At the LDA on r2SCAN+rVV10 geometries level, an isolated slab of 6 cation layers cleaved from bulk rutile TiO2 (P42/mnm) along the (110) plane (2×1 cell, bare, 1 Ce_Ti per 38 Å² cell, dopants in the second cation layer) (remark: the same calculation in r2SCAN+rVV10 missed its lab check) shows a segregation energy from the film's middle (negative if favorable) of -0.070 eV per Ce.